Compound & Space group & System & Functional & Remark & Result \\
\hline
spinel CdAl2O4 & Fd-3m & at 4 GPa & WC+SOC & doubtful & hole effective mass (harmonic mean over directions) 0.726 mₑ \\
barium scandium gold telluride BaScAuTe$_{3}$ & Cmcm & under biaxial strain of -2.4% in the (001) plane & PET-OMat-S+D3(BJ) (machine-learned potential) & - & energy relative to the unstrained structure 10.97 meV per atom; avg. in-plane stress (+ = tension) -2.640 GPa \\
zirconium platinum cobalt silicide Zr$_{2}$PtCo$_{3}$Si$_{4}$ & P$\bar{4}$m2 & - & vdW-DF2 & - & electronic density of states near the Fermi level (within about 0.2 eV) 0.590 states/eV per atom \\
thallium iron selenide TlFeSe$_{2}$ & C2/m & uniaxially strained by -2% along [010] & PBEsol+DMFT & not the ground state & largest persistent d-electron local moment in the paramagnet 0.973 μ_B; largest instantaneous d-electron local moment 2.055 μ_B; QP mass enhancement 1.989 \\